VWCr (I4mm); DFT-r2SCAN; absorptive part of the interband relative permittivity at 3 eV: 22; absorptive part of the interband relative permittivity at 5 eV: 18
Ca4 N2 Pb1 Tl1 (Amm2, No. 38); DFT-r2SCAN; absorptive part of the interband relative permittivity at 0.5 eV: 20; absorptive part of the interband relative permittivity at 0.75 eV: 6.6; absorptive part of the interband relative permittivity at 1 eV: 5.1; absorptive part of the interband relative permittivity at 1.25 eV: 6.2; absorptive part of the interband relative permittivity at 1.5 eV: 6.0; absorptive part of the interband relative permittivity at 2 eV: 10
Ac1 Al1 Cu2 (R-3m, No. 166); DFT-r2SCAN; absorptive part of the interband relative permittivity at 0.5 eV: 46; absorptive part of the interband relative permittivity at 0.75 eV: 40; absorptive part of the interband relative permittivity at 1 eV: 34; absorptive part of the interband relative permittivity at 1.25 eV: 25; absorptive part of the interband relative permittivity at 1.5 eV: 22; absorptive part of the interband relative permittivity at 2 eV: 13
Ge2 Ho1 Ni2 (I4/mmm, No. 139); DFT-r2SCAN; absorptive part of the interband relative permittivity at 3 eV: 9.8; absorptive part of the interband relative permittivity at 5 eV: 9.0
full-Heusler Ru2MnSi; DFT-r2SCAN; absorptive part of the interband relative permittivity at 0.5 eV: 29; absorptive part of the interband relative permittivity at 0.75 eV: 12; absorptive part of the interband relative permittivity at 1 eV: 18; absorptive part of the interband relative permittivity at 1.25 eV: 16; absorptive part of the interband relative permittivity at 1.5 eV: 20; absorptive part of the interband relative permittivity at 2 eV: 25
Co8 Nb1 (I4/mmm, No. 139); DFT-r2SCAN; absorptive part of the interband relative permittivity at 3 eV: 22; absorptive part of the interband relative permittivity at 5 eV: 6.8
Ga3 Mg3 Rh2 Ru1 (P-62m, No. 189); DFT-r2SCAN; absorptive part of the interband relative permittivity at 0.5 eV: 95; absorptive part of the interband relative permittivity at 0.75 eV: 57; absorptive part of the interband relative permittivity at 1 eV: 40; absorptive part of the interband relative permittivity at 1.25 eV: 27; absorptive part of the interband relative permittivity at 1.5 eV: 18; absorptive part of the interband relative permittivity at 2 eV: 16
Ru3 Sc2 Zr1 (P4/mmm, No. 123); DFT-r2SCAN; absorptive part of the interband relative permittivity at 3 eV: 16; absorptive part of the interband relative permittivity at 5 eV: 12
Pd12 Si6 Sr1 (R-3m, No. 166); DFT-r2SCAN; absorptive part of the interband relative permittivity at 3 eV: 9.3; absorptive part of the interband relative permittivity at 5 eV: 6.3
Ag1 Ga1 La1 Mg1 (F-43m, No. 216); DFT-r2SCAN; absorptive part of the interband relative permittivity at 3 eV: 13; absorptive part of the interband relative permittivity at 5 eV: 5.2
Ag4 Sn1 Zn2 (I4/mmm, No. 139); DFT-r2SCAN; absorptive part of the interband relative permittivity at 0.5 eV: 108; absorptive part of the interband relative permittivity at 0.75 eV: 50; absorptive part of the interband relative permittivity at 1 eV: 71; absorptive part of the interband relative permittivity at 1.25 eV: 50; absorptive part of the interband relative permittivity at 1.5 eV: 27; absorptive part of the interband relative permittivity at 2 eV: 18
B2 IrAl; DFT-r2SCAN; absorptive part of the interband relative permittivity at 3 eV: 11; absorptive part of the interband relative permittivity at 5 eV: 8.4
Co1 Ni4 Zn5 (P4/mmm, No. 123); DFT-r2SCAN; absorptive part of the interband relative permittivity at 0.5 eV: 46; absorptive part of the interband relative permittivity at 0.75 eV: 52; absorptive part of the interband relative permittivity at 1 eV: 29; absorptive part of the interband relative permittivity at 1.25 eV: 22; absorptive part of the interband relative permittivity at 1.5 eV: 20; absorptive part of the interband relative permittivity at 2 eV: 14
Heusler Au2HfIn; DFT-r2SCAN; absorptive part of the interband relative permittivity at 3 eV: 13; absorptive part of the interband relative permittivity at 5 eV: 8.5
Ag1 Pt7 (Fm-3m, No. 225); DFT-r2SCAN; absorptive part of the interband relative permittivity at 0.5 eV: 107; absorptive part of the interband relative permittivity at 0.75 eV: 68; absorptive part of the interband relative permittivity at 1 eV: 44; absorptive part of the interband relative permittivity at 1.25 eV: 29; absorptive part of the interband relative permittivity at 1.5 eV: 25; absorptive part of the interband relative permittivity at 2 eV: 18
Mo5 Ta1 W6 (Immm, No. 71); DFT-r2SCAN; absorptive part of the interband relative permittivity at 0.5 eV: 53; absorptive part of the interband relative permittivity at 0.75 eV: 32; absorptive part of the interband relative permittivity at 1 eV: 27; absorptive part of the interband relative permittivity at 1.25 eV: 26; absorptive part of the interband relative permittivity at 1.5 eV: 29; absorptive part of the interband relative permittivity at 2 eV: 25